Al on C's site in 3C-SiC (F-43m) (charge +1, 2 unpaired electrons) was studied in DFT (PBEsol) (remark: rough, as its electronic state depends on the k-points; sensitive to a small gap between the defect's levels), where its stretching force constant between Al and Si (the 3 nearest Si) equals 12.3 eV/Å² and its stretching force constant between Al and Si (the 4th nearest Si) equals 12.0 eV/Å².